Computed values

formula	system	method	remark	adsorption energy of the intact molecule, negative when bound [eV]
amorphous SiO2 with 4.1 OH per 100 Å² of surface	bis(ethylbenzene)molybdenum adsorbed on a full inhibitor layer of bis(dimethylamino)dimethylsilane (bound by SiMe2(NMe2)2 + H* → SiC4H12N* + C2H7N; 2.1 per nm²), less one molecule per cell,, 1.45 nm² cell	ωB97M-V//r2SCAN+rVV10	not checked against measurements; one patch of a glass that a learned potential made; the reference layer relaxed to a lower form; the slab has a lower form	-1.05